Crystal; Space group; System; Method; Remark; Result
gas-phase dissociation GaMe(NMe3) → Ga(NMe3) + CH3; -; -; r2SCAN-D4//ωB97X-D3(BJ); not checked against measurements; bond cleavage energy at 0 K 2.42 eV
Si-terminated IrSi(011) slab (axes b < a < c) carrying adsorbed CHOH; -; -; rev-vdW-DF2; this method missed its lab check; formation energy referenced to gas-phase CH4, H2O and H2 1.33 eV
zirconium(III) nitride; Fm-3m, No. 225; Ru diffusing by the vacancy mechanism, on Zr's site, paired with a vacancy of Zr, rich limits set by the pure elements or spontaneous vacancies, ignoring other compounds; DFT-r2SCAN; "this method missed its lab check; a lower path may be missing; diffusion in real samples may be far faster"; "diffusion activation energy at the equilibrium vacancy concentration under Zr-rich conditions 4.75 eV; diffusion activation energy at the equilibrium vacancy concentration under N-rich conditions 2.53 eV"
organosilicate glass (SiCOH) with CH3/Si = 1 (Si22C22O33H66 model); -; one He atom, at one cell's bottleneck, centred 1.49 Å from the nearest atom of the undisturbed glass, closest contact He to H 2.26 Å, at the transition state; r2SCAN+rVV10; the glass is a bond-switching model; "Bader charge on He -0.02 e; largest single-atom displacement of the glass network 1.67 angstrom; energy cost of deforming the glass 0.12 eV"
zinc-blende boron monoarsenide; -; Ge_{As}, charge -1, no free-carrier scattering, 1e20 defects/cm³; PBEsol (partly with r2SCAN force constants) + T-matrix and Boltzmann transport; "the same calculation in r2SCAN missed its lab check on dopants that give free carriers; the change in the bonds probably reaches beyond the atoms calculated"; "average inverse phonon lifetime due to defects at 1.5 THz 0.0042 ns⁻¹; average inverse phonon lifetime due to defects at 2 THz 0.013 ns⁻¹; average inverse phonon lifetime due to defects at 3 THz 0.093 ns⁻¹; average inverse phonon lifetime due to defects at 4 THz 1.5 ns⁻¹; average inverse phonon lifetime due to defects at 6 THz 3.9 ns⁻¹; average inverse phonon lifetime due to defects at 8 THz 3.0 ns⁻¹"
α-aluminum(III) oxide; -; O_{i}-C_{Al}, in its lowest form at each charge; DFT-HSE06; not checked against measurements; "trace of the relaxation volume tensor for q = +1, EF at the VBM 9.6 Å3; trace of the relaxation volume tensor for q = +1, EF at the CBM 17.8 Å3; ∂E^f/∂ε_biax, (001) plane, tensile ε > 0, q = +1, EF = VBM -259 meV/%; strain derivative of the defect formation energy for uniaxial stress along [100] (tensile strain positive), charge state +1, EF at the VBM, minimum over defect orientations -129 meV/%; maximum strain derivative of the defect formation energy over orientations, uniaxial tension along [100], charge state +1, Fermi level at the VBM -67 meV/%"
the reaction SiI3CH3* → SiI2CH3* + I* on Si-terminated TiSi(210) (axes b < c < a); -; -; rev-vdW-DF2; "not checked against measurements; an adsorbate has partly split"; reaction energy for separately adsorbed reactants and products -0.86 eV
dissociation of adsorbed NH3 into adsorbed NH2 and H on Rh(111) with 1.3 preadsorbed Cp ligands per nm²; -; 1.57 nm² cell; rev-vdW-DF2; this method missed its lab check on clean surfaces' barriers; "activation barrier relative to the adsorbed reactant 1.31 eV; Ea of the reverse step, with the products adsorbed apart as the reference 1.26 eV; transition-state energy referenced to the vapor-phase reactant 0.34 eV"
SiH2N(C(CH3)(NCH(CH3)2))(CH(CH3)2) adsorbed on Cu(111); -; -; r2SCAN+rVV10//rev-vdW-DF2; the same calculation in rev-vdW-DF2 missed its lab check; reaction energy of formation from gaseous CH4, NH3, SiH4 and H2 5.73 eV
CO2* → CO* + O* on W(110); -; -; optB88-vdW//rev-vdW-DF2; the same calculation in rev-vdW-DF2 missed its lab check; "activation barrier relative to the adsorbed reactant 0.15 eV; transition-state energy referenced to the vapor-phase reactant -1.43 eV"
gaseous TiCl3(OtBu); -; name: (tert-butoxo)trichlorotitanium; ωB97X-D3(BJ); -; zero point energy (ZPE) 3.567 eV
dissociation of adsorbed SiH3SiH2 into adsorbed SiH3 and SiH2 on the Si-terminated Mo3Si(110) surface; -; -; rev-vdW-DF2; "not checked against measurements; an adsorbate has partly split"; reaction energy for separately adsorbed reactants and products -0.24 eV
amorphous 1:3:2 indium-gallium-zinc oxide; -; "O atom (bonded to 1 In and 2 Ga; 2.86 Å from the defect) at an O vacancy (charge +2; the missing O was bonded to 2 In, 1 Ga and 1 Zn; nearest metals Ga at 2.1 Å, In at 2.3 Å, Zn at 2.5 Å, In at 2.7 Å and Ga at 3.6 Å)"; HSE06 on r2SCAN geometries; "such values missed their lab check; a learned potential made the glass; includes a lasting rearrangement of the glass"; ¹⁷O quadrupolar coupling constant C_Q 5.00 MHz
gas-phase dissociative electron attachment e⁻ + TaEtCl → TaCl⁻ + C2H5; -; -; PBE0-D3(BJ)//ωB97X-D3(BJ); "not checked against measurements; a ground state's spin is unsure"; 0 K thermochemical threshold energy 2.02 eV
β-Si3N4(0001) with 6.0 NH2/nm² and 6.0 NH/nm²; -; "band of the symmetric C-H stretch of CH2 bonded to two C (mixed with the symmetric C-H stretch of CH3 bonded to C; one mode per cell) at the reacting site after the step N-H* + Si(nPr)Cl3 → N-Si(nPr)Cl2* + HCl, 1.5 nm² cell"; rev-vdW-DF2; "not checked against measurements; the product may have lower forms"; out-of-plane IR intensity per cell 0.2 km/mol
near-interfacial Si DB (three back bonds to C) with added F in model 2 of a stack of SiO2 on {0001}-oriented 4H-SiC; -; 0.8 Å into the 4H-SiC from interface 1, the Si face, (0001), of 4H-SiC against SiO2; DFT-r2SCAN; "one site in one model; the site was built around H, so may be tight; a lower structure may be missing; not checked against measurements"; "binding energy (positive if bound) relative to interstitial F 7.2 Å into the 4H-SiC (Fermi level at the VBM of 4H-SiC) 5.18 eV; binding energy (positive if bound) relative to interstitial F 7.2 Å into the 4H-SiC (Fermi level at mid-gap of 4H-SiC) 6.21 eV; binding energy (positive if bound) relative to interstitial F 7.2 Å into the 4H-SiC (Fermi level at the CBM of 4H-SiC) 4.83 eV"